PuCaO4 (11-20) (space group R-3m), 7.7 Å film by PBEsol+U → magnetization M 0.33 Bohr magnetons per atom
IrF4 (010) (space group Fdd2), 9.5 Å film by PET-OMat-S (machine-learned potential) → surface energy σ 0.59 J/m2
Ga2AgLiS4 (space group I-4) by DFT (PBEsol) → computed maximum bandgap in the neighbourhood of the Fermi energy 1.868 eV, computed occupied-unoccupied gap 1.868 eV
PdF4 (space group Cmce) by r²SCAN+D3(BJ) → N(E) within ~0.2 eV of E_F 0.424 states/eV per atom
Al5Co4Nb (space group P4/mmm) by DFT (PBEsol) → N(E) within ~0.4 eV of E_F 0.518 states/eV per atom
Ga3Rh2Ru (space group P4/mmm), Va_Ga[0] (14-fold site), 24-atom cell, from the pure elements by PET-OMat-S (machine-learned potential) → energy of formation 2.47 eV
ilmenite-type TiNiO3, Pd_Ni, 1 in 8 by HSE06 hybrid DFT (remark: not the ground state; doubtful: the run may have ended in a false, metastable or unconverged electronic or spin state) → computed maximum bandgap in the neighbourhood of the Fermi energy 2.829 eV, computed occupied-unoccupied gap 2.829 eV, net magnetic moment of the simulation cell (spin only) 12 Bohr magnetons
Mo4TaSe10 (space group P1), two-dimensional (2D) nanosheet, 2 layers by rev-vdW-DF2 → vacuum work function 5.56 eV
SnPdZr (space group P63/mmc), Va_Pd[0], 36-atom cell by r²SCAN+SOC → N(E) within ~0.4 eV of E_F 0.595 states/eV per atom
CuBaSb (11-20) (space group P63/mmc), 9.1 Å film by N12 → computed direct gap E_g,dir 0.719 eV
GaAl3P3Sb (space group Amm2) by GFN1-xTB (tight binding) → Hill-averaged shear modulus G_H 32.54 GPa, E_Hill 84.46 GPa, max. Γ phonon freq. (computed cell) 383.7 cm-1, Poisson's ratio ν_H in the Hill approximation 0.298, theoretical Vickers hardness (H_v, empirical model) 4.914 GPa, polycrystalline longitudinal elastic wave velocity v_l 5.787 km/s
LaCoC2 (space group Amm2), Ru substituting for Co, 1 in 8 by r2SCAN meta-GGA → N(E) within ~0.4 eV of E_F 0.420 states/eV per atom
Sn2VSe6 (space group P-31m), two-dimensional (2D) nanosheet, 2 layers by MS0 → vacuum work function 5.72 eV
Pt2RhFe5 (space group I4/mmm) by PBEsol+DMFT → largest long-lived d-shell local moment in the paramagnetic state 2.180 Bohr magnetons, largest instantaneous d-shell magnetic moment 2.576 Bohr magnetons
CoSb2-type RhP2 (100), 15.8 Å film by HSE06 hybrid DFT → conduction band minimum below the vacuum level 5.20 eV
SnSc3O (space group Pm-3m) by r2SCAN meta-GGA → N(E) within ~0.4 eV of E_F 0.930 states/eV per atom